DFT results

formula, theory, density of states within about 0.2 eV of the Fermi level [states/eV per atom], mean Fermi velocity [10⁵ m/s]
CsCl-type CdCa, LDA, 0.603, 7.107